{"compound": "amorphous MoO₃ with an OH density of 4.1 nm⁻², as a model of native Mo oxide", "system": "reaction O-H* + SiMe3(NMe2) → O-SiMe3* + HNMe2 (SiMe3(NMe2) = (dimethylamino)trimethylsilane), 1.46 nm² supercell", "method": "ωB97M-V//r2SCAN+rVV10", "remark": "not checked against measurements; one patch of a glass that a learned potential made", "E(separated products) − E(separated reactants) [eV]": -1.05}
{"compound": "4H-SiC", "space_group": "P6₃mc", "system": "V_C-mediated O_C diffusion, path: the lowest for long-range travel within one plane, charge +2", "method": "PBEsol", "remark": "a rival form or path lies close; not checked against measurements", "minimum eigenvalue of ΔPij = Pij(saddle) − ⟨Pij(ground state)⟩, averaged over orientations, P being the elastic dipole tensor (positive for expansion) [eV]": -19.7, "intermediate principal value of the saddle-point elastic dipole tensor relative to the orientation-averaged ground state (positive = expansive) [eV]": -4.1, "largest principal value of the saddle-point elastic dipole tensor relative to the orientationally averaged ground-state dipole tensor (positive for lattice expansion) [eV]": 29.1}
{"compound": "[Zr(OH)₄(H₂O)₂](aq) + H₄SiO₄(aq) = [Zr(H₃SiO₄)(OH)₃(H₂O)₂](aq) + H₂O", "system": "ligand, in any protonation state: silicate", "method": "DLPNO-CCSD(T)/CBS//B3LYP-D4 plus ωB97M-V/SMD solvation with no outer waters", "remark": "not checked against measurements, and ωB97M-V/SMD's mean absolute error on binding constants is 8.1 log units", "base-10 logarithm of the equilibrium constant at 25 °C": 4.7}
{"compound": "Lu-substituted ZnO (P63mc, Zn-site dopant fraction 6.25%, dopant concentration 2.6×10²¹ cm⁻³)", "system": "periodically repeated neutral dopants, lattice constants fixed at the undoped r2SCAN values, no SOC", "method": "TASK on r2SCAN geometries", "remark": "the same calculation in HSE06 missed its lab check", "calculated doping-induced band gap change between the host-like band edges [eV]": -0.103}